First-principles data

cubic CaO(100)/SiO$_{2}$(001) [P4$_{1}$2$_{1}$2]; r2SCAN+rVV10; shortest film–substrate distance 1.69 Å; dipole potential step across the interface -3.95 eV
PbZr$_{0.25}$Sn$_{0.75}$O$_{3}$–Ba$_{0.5}$Sr$_{0.5}$Zr$_{0.25}$Hf$_{0.75}$O$_{3}$ heterointerface, strained to PbZr$_{0.25}$Sn$_{0.75}$O$_{3}$ (001); a dielectric-dependent hybrid+SOC; barrier height for holes going from PbZr$_{0.25}$Sn$_{0.75}$O$_{3}$ to Ba$_{0.5}$Sr$_{0.5}$Zr$_{0.25}$Hf$_{0.75}$O$_{3}$ 0.915 eV; computed band gap of PbZr$_{0.25}$Sn$_{0.75}$O$_{3}$ 3.79 eV; computed band gap of Ba$_{0.5}$Sr$_{0.5}$Zr$_{0.25}$Hf$_{0.75}$O$_{3}$ 5.88 eV
Ti$_{2}$CCl$_{2}$–monolayer PtS$_{2}$ interface; r2SCAN+rVV10 with HSE06 band edges (remark: this method failed a lab check: a barrier's change between two contacts, against spectra); electron injection barrier 0.431 eV; hole injection barrier 2.22 eV
cubic PbTe(111)/tetragonal BaS$_{3}$(101); r2SCAN+rVV10; work of separation 0.459 J/m²; shortest film–substrate distance 2.92 Å; dipole potential step across the interface 0.470 eV
hexagonal AlRe$_{6}$Si$_{5}$Zr$_{6}$ [P-62c]; r2SCAN meta-GGA; average volume per atom 16 Å³ per atom
Imm2 SrSi6N8(110) on P-3m1 MgCl2(0001); r2SCAN+rVV10; shortest film–substrate distance 3.18 Å
tetragonal BrLa$_{2}$O$_{2}$ [I4/mmm]; r2SCAN+rVV10; computed band gap 0.3 eV
cubic NaBr(100)/antifluorite K$_{2}$Te(111); r2SCAN+rVV10; work of separation 0.179 J/m²; shortest film–substrate distance 3.25 Å; dipole potential step across the interface 0.508 eV